Simulation summary

| Formula | System | Method | Remark | Intensity-weighted average harmonic wavenumber [1/cm] | Morse-estimated fundamental ν$_{01}$ [1/cm] | Harmonic wavenumber ν̃ of the deuterated analogue (D instead of H) [1/cm] |
|---|---|---|---|---|---|---|
| α-cristobalite SiO$_2$(101) surface with 4.9 single silanol groups per nm² | band of the antisymmetric C-H stretch of CH3 bonded to N (2 modes per cell) at the reacting site after the step O-HfCl3* + Me2NNH2 → O-HfCl2(NHNMe2)* + HCl (earlier: HfCl4 binds at O-H and loses Cl as HCl), 1.6 nm² per periodic cell | r²SCAN+rVV10 | such values missed their lab check in r2SCAN+rVV10; the product may have lower forms | 3152 | 3026 | 2338 |